Computed values

[RPBE] NaCo12Ni8InGaB6 (F-43m) (remark: on (111)): DFT-RPBE potential of zero charge (pzc) = -0.57 V, C_dl (RPBE) = 14.3 μF/cm²
[RPBE] NaNi5Ge3 (P4/mmm) (remark: on (001)): DFT-RPBE potential of zero charge (pzc) = -1.77 V, C_dl (RPBE) = 14.9 μF/cm²